When a vacancy of N next to a vacancy of Si in β-Si3N4 (P63/m) (charge +1, spin 1, on the N site with 3 Si at a mean 1.73 Å, about C1 symmetry, nucleus: N with 2 Si at 1.71 to 1.72 Å, 3.02 Å from the atom with the most spin) is calculated with r2SCAN on HSE06 geometries (remark: in a test radical the isotropic part was over 25% off the all-electron value), the isotropic ¹⁴N hyperfine coupling a is 28.0 MHz and the axial ¹⁴N hyperfine coupling b (A∥ = a + 2b) is 17.6 MHz.